First-principles data

Crystal, Symmetry, System, Method, Remark, Result
low quartz (silica), -, "fluorine at an interstitial site adjacent to phosphorus incorporated on the silicon sublattice (F_i–P_Si), charge +1, spin 1/2, about C1 symmetry, nucleus: P with 4 O at 1.51 to 1.53 Å, part of the defect, 6.15 Å from the atom with the most spin", HSE06, "HSE06, which gave the structure, may spread the hole too far", site spin magnetisation (Voronoi-cell integration) 0.000 electrons
monoclinic hafnium oxide, -, "carbon at an interstitial site (C_i), charge +1, spin 1/2, about C1 symmetry, nucleus: Hf with 7 O at 2.04 to 2.32 Å, 3.35 Å from the atom with the most spin", DD-PBE0 on HSE06 geometries, -, site spin magnetisation (Voronoi-cell integration) 0.010 electrons
β-Si3N4, P63/m, "P on Si's site next to interstitial H, charge +1, spin 1/2, about C1 symmetry, nucleus: Si with 4 N at 1.72 to 1.78 Å, 2.7 Å from the atom with the most spin, mean of 2 alike", DD-PBE0 on HSE06 geometries, this charge is never the stable one, site spin magnetisation (Voronoi-cell integration) -0.001 electrons
silicon, -, "ruthenium at an interstitial site (Ru_i), charge 0, spin 1, about Td symmetry, nucleus: Si with 4 Si at 2.36 Å, 6.08 Å from the atom with the most spin, mean of 24 alike", PBEsol on HSE06 geometries, -, site spin magnetisation (Voronoi-cell integration) 0.006 electrons
4H-SiC, P63mc, "O on C's site next to interstitial F, 4H polytype, charge 0, spin 1/2, on the quasi-cubic site of C, about Cs symmetry, nucleus: F with 2 Si at 1.67 to 1.98 Å, part of the defect, 1.98 Å from the atom with the most spin", PBEsol on HSE06 geometries, -, site spin magnetisation (Voronoi-cell integration) 0.020 electrons
zinc-blende Si0.5Ge0.5, -, "hydrogen at an interstitial site adjacent to a silicon vacancy (H_i–V_Si), an ordered alloy, charge -1, spin 1, about C3v symmetry, nucleus: Ge with 4 Si at 2.40 Å, 4.06 Å from the atom with the most spin, mean of 3 alike", r²SCAN on HSE06 geometries, -, site spin magnetisation (Voronoi-cell integration) 0.025 electrons
β-gallium oxide, -, "nickel incorporated on the gallium sublattice (Ni_Ga), charge 0, spin 1/2, on the Ga site with 6 O at a mean 2.00 Å, about C1 symmetry, nucleus: O with 3 Ga at 1.88 to 2.13 Å and 1 Ni at 1.89 Å, 1.89 Å from the atom with the most spin", r²SCAN on HSE06 geometries, -, site spin magnetisation (Voronoi-cell integration) -0.031 electrons
IGZO, "P2/m, #10", "phosphorus incorporated on the oxygen sublattice (P_O), Ga and Zn ordered in rows, charge 0, spin 1/2, on the O site with 2 Ga and 2 Zn at a mean 2.03 Å, about Cs symmetry, nucleus: P with 2 Ga at 2.21 Å and 2 Zn at 2.22 to 2.42 Å, part of the defect and with the most spin", PBEsol on HSE06 geometries, this charge is never the stable one, site spin magnetisation (Voronoi-cell integration) 0.488 electrons
anatase titanium dioxide, "I41/amd, #141", "iron incorporated on the titanium sublattice (Fe_Ti), charge +1, spin 3/2, about D2d symmetry, nucleus: Ti with 6 O at 1.88 to 2.01 Å, 3.04 Å from the atom with the most spin, mean of 4 alike", PBEsol on HSE06 geometries, "a lower, rearranged state exists", site spin magnetisation (Voronoi-cell integration) 0.008 electrons
zinc-blende GaP, F-43m, "interstitial P, charge 0, spin 1/2, about Cs symmetry, nucleus: P with 1 P at 2.10 Å and 3 Ga at 2.31 to 2.41 Å, 2.1 Å from the atom with the most spin", HSE06, -, site spin magnetisation (Voronoi-cell integration) 0.134 electrons; s-orbital spin population in the atom's PAW sphere 0.002 electrons; p contribution to the site's PAW-sphere spin magnetisation 0.071 electrons; atomic d spin population ρd (PAW sphere) 0.003 electrons
hexagonal La2O3, P-3m1, "vacancy of O next to a vacancy of O, charge +1, spin 1/2, on the O site with 6 La at a mean 2.73 Å and the O site with 4 La at a mean 2.39 Å, about Cs symmetry, nucleus: La with 6 O at 2.32 to 2.76 Å, 6.82 Å from the atom with the most spin, mean of 2 alike", PBEsol on HSE06 geometries, -, site spin magnetisation (Voronoi-cell integration) 0.067 electrons
sinoite (disilicon dinitride oxide), -, "copper incorporated on the silicon sublattice (Cu_Si), charge +1, spin 2, about C1 symmetry, nucleus: Si with 1 O at 1.61 Å and 3 N at 1.71 to 1.74 Å, 3.19 Å from the atom with the most spin", PBEsol on HSE06 geometries, -, site spin magnetisation (Voronoi-cell integration) 0.004 electrons
gallium nitride, -, "iron at an interstitial site (Fe_i), charge +1, spin 3/2, about C3v symmetry, nucleus: Ga with 4 N at 1.92 to 2.01 Å and 1 Fe at 2.53 Å, 2.53 Å from the atom with the most spin, mean of 3 alike", PBEsol on HSE06 geometries, -, site spin magnetisation (Voronoi-cell integration) 0.001 electrons
α-alumina, -, "nitrogen incorporated on the oxygen sublattice adjacent to nitrogen incorporated on the oxygen sublattice (N_O–N_O), charge -1, spin 1/2, about C1 symmetry, nucleus: Al with 5 O at 1.87 to 2.01 Å and 1 N at 1.98 Å, 1.98 Å from the atom with the most spin", DD-PBE0 on HSE06 geometries, -, site spin magnetisation (Voronoi-cell integration) 0.009 electrons